First-principles data

Calculations on a Mo interstitial (Mo_i) in B-tantalum pentoxide with DFT-HSE06 yield a Mo–O nearest-neighbour bond length for charge +6 of 1.78 angstrom, a Mo–O nearest-neighbour bond length for charge +5 of 1.79 angstrom, a Mo–O nearest-neighbour bond length for charge +4 of 1.89 angstrom, a Mo–O nearest-neighbour bond length for charge +3 of 2.04 angstrom, a Mo–O nearest-neighbour bond length for charge +2 of 2.07 angstrom and a Mo–O nearest-neighbour bond length for charge +1 of 2.05 angstrom.
Calculations on the protolytic elimination of HBr from TaBr5 + HCOOH to form Ta(HCOO)Br4 in the gas phase with PW6B95-D3(BJ)//ωB97X-D3(BJ) (remark: the same calculation in ωB97M-V missed its lab check on activation energies) yield an enthalpy of activation at 298 K (singlet pathway, from separated reactants) of -2.0 kJ/mol.